First-principles data

According to PET-OMAD-S (machine-learned potential), HfNb2N3 in P-3m1, trigonal has a volume per atom of 10.8 Å^3/atom.
According to PW91, CsCl-type CoFe has a net magnetic moment μ of 2.26 Bohr magnetons per atom. Experimentally, it has a saturation moment per atom of 2.5 μB (ordered CsCl type, 298 K, atomically ordered, approximate value).
According to r2SCAN, MnAl2O4 spinel in Fd-3m has a maximum site-projected spin moment of 4.440 μ_B. When it is measured, the ordered moment is 3.58 μB (spinel, for Mn, 4.2 K, tetrahedral site, inversion 0.042, not corrected for inversion, neutron diffraction).
According to PET-OMAD-S (machine-learned potential), Ga2NSb in P-4m2 (remark: doubtful: the cell is unstable against strain in DFT) has an elastic stiffness c11 of 74.08 GPa, an elastic stiffness c12 of 111.5 GPa, an elastic stiffness c13 of 72.37 GPa, an elastic stiffness c33 of 113.0 GPa and an elastic stiffness c44 of 37.07 GPa.